[GGA-PBEsol] α-cristobalite SiO2(101) with 4.9 single silanols per nm², band of the rock of CH3 bonded to N (the 3rd highest in wavenumber of 3 such; 2 modes per cell) at the reacting site after the step O-Hf(C5H5)(NMe2)2* → O-HfH(C5H5)(NMe2)* + MeN=CH2 (earlier: HfCp(NMe2)3 binds at O-H and loses NMe2 as HNMe2), 1.6 nm² cell (remark: such values missed their lab check in r2SCAN+rVV10; the product may have lower forms): harmonic freq. (intensity-weighted avg.) = 1034 1/cm
[GGA-PBEsol] otherwise H-covered Si(110), band of the scissor of SiH2 bonded to two Si (one mode per cell) at the reacting site before the step Si2H5* → SiH* + SiH4(g) (at two bonded surface atoms (Si-Si2H5 and Si-H)), 1.3 nm² cell: harmonic vibrational frequency = 856 1/cm